Simulation summary

At the TPSS level, CaBiSeS in #160 (remark: doubtful: it includes the strain energy of another functional's geometry) shows a heat of formation of -1.02 eV atom⁻¹.
According to PET-OMat-S (machine-learned potential), Cs₂Mg₂Zn₆As₃P₃ in #5 (C2 configuration, 73% heteroatomic pairs) has an atomic volume of 24.0 A^3/atom.
According to r2SCAN+D3(BJ), C₇H₉NO₆S in #2 (at 1.5 GPa) (remark: without LO-TO splitting) has a top zone-centre optical mode of 3245 cm⁻¹.
At the PBEsol level, HfFeSb in #186 shows an atomic volume of 17.4 A^3/atom.